Formula	Symmetry	System	Theory	Remark	Result
Al2GaScN4	Pm, #6	biaxially strained by +1.5% in the (010) plane	GGA-PBEsol	doubtful	hole mass (harmonic mean over directions) 1.385 m_e
LiBiTi2O6	R3	-2% biaxial strain in the (0001) plane	GGA-PBE	doubtful	hole mass (harmonic mean over directions) 1.954 m_e
SnHfS4	P-3m1, #164	+1.6% axial strain along [11-20] at fixed cross-section	rev-vdW-DF2	-	hole mass (harmonic mean over directions) 0.774 m_e; energy relative to the unstrained cell 2.161 meV/atom; uniaxial stress, positive in tension 2.030 GPa
La3YO6	P3m1	-	revPBE	doubtful	hole mass (harmonic mean over directions) 2.485 m_e
rock-salt LiCl	-	pressure: 3 GPa	LDA	-	hole mass (harmonic mean over directions) 1.123 m_e
Bi2NiSiO6	R3, #146	-	r²SCAN	doubtful	hole mass (harmonic mean over directions) 2.151 m_e
SnSi3C4	P-43m, #215	+0.8% axial strain in the [111] direction	GGA-PBE	-	hole mass (harmonic mean over directions) 0.613 m_e; energy relative to the unstrained cell 0.970 meV/atom; uniaxial stress, positive in tension 3.279 GPa
GaIn5As6	P31m, #157	-	mBJ	-	hole mass (harmonic mean over directions) 0.141 m_e
Ba4SrZr5O15	Cmmm	+2.25% biaxial strain in the (001) plane, other dimensions held	GGA-PBE	-	hole mass (harmonic mean over directions) 1.350 m_e; mean in-plane stress, positive in tension 7.314 GPa
PbSeO3	-	sheet	LDA	-	hole mass (harmonic mean over directions) 2.215 m_e
Al2InPAs2	I-4m2, #119	pressure: 2 GPa	GGA-PBE	-	hole mass (harmonic mean over directions) 0.218 m_e
Ga2In4Se5S	-	sheet, in-plane strain: +1.5%, biaxial	PBE+D3	doubtful	hole mass (harmonic mean over directions) 4.060 m_e